Calculated properties

Formula & Space group & System & Method & Remark & Result \\
\hline
bixbyite diindium trioxide & - & In vacancy, charge -2, spin 1/2, on the In site with 6 O at a mean 2.19 Å, about C1 symmetry, nucleus: In with 6 O at 2.09 to 2.28 Å, 4.91 Å from the atom with the most spin & DD-PBE0 on HSE06 geometries & this charge is never the stable one & quadrupole coupling eQVzz/h of ¹¹⁵In -139 MHz; net spin on the atom (in its Voronoi cell) 0.000 electrons \\
isolated neutral Ag–W diatomic system & - & lowest-energy state found, with respect to the isolated atoms & scalar-relativistic r2SCAN & not checked against measurements; lacks spin-orbit coupling, which matters here & interaction energy (1.1 Å apart) 155.9 eV; interaction energy (1.2 Å apart) 98.99 eV; interaction energy (1.3 Å apart) 63.47 eV; interaction energy (1.4 Å apart) 40.98 eV; interaction energy (1.5 Å apart) 26.24 eV; interaction energy (1.6 Å apart) 16.59 eV \\
Ba-for-Al substitution at the (10$\bar{1}$0) 180° domain wall of wurtzite-structure AlN & - & IDB*-type inversion domain wall (zigzag), defect in the -1 charge state, areal defect density 1/93 Å⁻² & PBEsol on r2SCAN+rVV10 geometries & not checked against measurements; a deeper place may be missing; uncorrected for its images' field, which can attract the wall & binding energy to the wall (positive if they attract) 0.094 eV \\
clean (0001) surface of ruthenium & - & tetrakis(dimethylamido)hafnium adsorbed on a full inhibitor layer of ethanethiol (bound by EtSH → C2H5S* + ½ H2; 6.3 per nm²), less one molecule per cell,, cell footprint 1.57 nm², gas pressure set to 10 Pa & transition-state theory on r2SCAN+rVV10 & not checked against measurements; with estimated vibrations & log10 of the equilibrium fractional coverage by the intact molecule, ignoring reactions (250 °C) -9.8 \\
isolated neutral He–Ag diatomic system & - & lowest-energy state found, μ > 0 for Ag(δ+) polarity & scalar-relativistic r2SCAN & - & dipole moment (1.3 Å apart) -2.50 D; dipole moment (1.4 Å apart) -2.46 D; dipole moment (1.5 Å apart) -2.36 D; dipole moment (1.6 Å apart) -2.22 D; dipole moment (1.8 Å apart) -1.87 D; dipole moment (2 Å apart) -1.50 D \\
P21/c monoclinic phase of ZrO$_2$ with In dopants on 6.25% of cation sites and Nb co-dopants on 6.25% & - & zero stress, one Zr$_{28}$In$_2$Nb$_2$O$_{64}$ special quasirandom structure (SQS) & r2SCAN+rVV10 & not checked against measurements & shortest edge of the pseudocubic cell 5.118 Å; middle edge of the pseudocubic cell 5.225 Å; longest edge of the pseudocubic cell 5.282 Å \\
reactant complex of the gas-phase oxidative addition Rh(C2H4)Cp + NH3 → RhH(C2H4)(NH2)Cp & - & S = 0 & ωB97M-V//ωB97X-D3(BJ) & not checked against measurements & enthalpy at 298 K relative to the separated reactants -107.9 kJ/mol \\
melt-quenched amorphous InGaZnO$_4$ (quench rate 270 K/ps) & - & Ga atom (bonded to 4 O; 3.81 Å from the defect) at an O vacancy holding one H (charge +1; as H on metal; the missing O was bonded to 2 In and 2 Ga; nearest metals Ga at 1.8 Å, In at 2.1 Å, Ga at 2.3 Å, In at 2.5 Å and In at 3.6 Å) & DFT-r2SCAN & such values missed their lab check; a learned potential made the glass & quadrupole coupling C_Q of ⁷¹Ga 19.1 MHz; field-gradient asymmetry η 0.46 \\
wurtzite GaN & P63mc & As on N's site, in its lowest form at each charge & DFT-r2SCAN & not checked against measurements & lowest principal value of the elastic dipole (positive if it expands the crystal) (charge 0) 20.9 eV; middle principal value of the elastic dipole (positive if it expands the crystal) (charge 0) 20.9 eV; highest principal value of the elastic dipole (positive if it expands the crystal) (charge 0) 21.8 eV \\
cyclo[CH(SiCl$_2$)CHCHCHCH]* -> cyclo[CH(SiCl)CHCHCHCH]* + Cl* on Si-terminated NiSi$_2$(111) & - & - & harmonic transition-state theory on optB88-vdW//rev-vdW-DF2 & the same calculation in rev-vdW-DF2 missed its lab check on barriers & log10 of the forward rate constant in s⁻¹ (200 °C) 2.7; log10 of the forward rate constant in s⁻¹ (300 °C) 4.4; log10 of the forward rate constant in s⁻¹ (400 °C) 5.7; log10 of the backward rate constant in s⁻¹ (300 °C, per site at unit coverages) 5.5 \\
clean Si(001)-2×1 & - & band of the antisymmetric Si-Cl stretch of Cl bonded to Si (one mode per cell) at the reacting site after the step SiH2Cl2(g) → SiHCl2* + H* (at the two atoms of one dimer (bare Si and bare Si)), 2.4 nm² cell & DFT-PBEsol & the product may have lower forms & harmonic wavenumber 556 cm-1 \\
the gas-phase dissociative ionization e⁻ + ZrCl3(NEtMe) → ZrCl3⁺ + NEtMe + 2 e⁻ & - & - & PBE0-D3(BJ)//ωB97X-D3(BJ) & not checked against measurements & thermochemical threshold energy at 0 K 11.59 eV \\
amorphous Si$_3$N$_4$ surface with 4.3 NH$_2$ and 4.3 NH groups per nm² & - & N atom (bonded to 2 C and Mo, and to Si of the surface) of intact adsorbed Mo(NMe2)4, surface concentration Γ = 0.86 nm⁻² & PBEsol ΔSCF on r2SCAN+rVV10 geometries & not checked against measurements; one small patch, and a learned potential made the glass; the surface is metastable, as it has a lower form; partly dissociated, with a bond stretched by over 18%; a bond of the surface opens & core-level N 1s binding-energy shift (relative to N bonded to 2 C and Mo in gaseous Mo(NMe2)4) 0.36 eV \\
removal of one iodine atom from an isolated TaOI molecule to leave TaO & - & - & CCSD(T)//ωB97X-D3(BJ) & not checked against measurements; includes a large, rough spin-orbit shift; a ground state's spin is unsure & bond dissociation energy at 0 K 2.72 eV \\
rutile (titanium(IV) oxide) & - & H–H complex (H$_{\mathrm{i}}$–H$_{\mathrm{i}}$), charge +1, spin 1/2, about C1 symmetry, nucleus: O with 3 Ti at 1.85 to 2.04 Å, 2.04 Å from the atom with the most spin & r2SCAN on HSE06 geometries & this charge is never the stable one; in a test radical the isotropic part was over 25% off the all-electron value & isotropic ¹⁷O hyperfine coupling a 3.63 MHz; axial ¹⁷O hyperfine coupling b (A∥ = a + 2b) -2.13 MHz \\
TiNi$_2$Cu & Pmmn & top-surface normal (101), J ∥ [010], single crystal, p = 0, b > a setting & r2SCAN + a Boltzmann size-effect model & not checked against measurements; its bulk resistivity comes from a calculation that missed its lab check & square-wire resistivity at 295 K (5 nm wide) 34.9 μΩ cm; square-wire resistivity at 295 K (10 nm wide) 23.5 μΩ cm; square-wire resistivity at 295 K (20 nm wide) 17.7 μΩ cm \\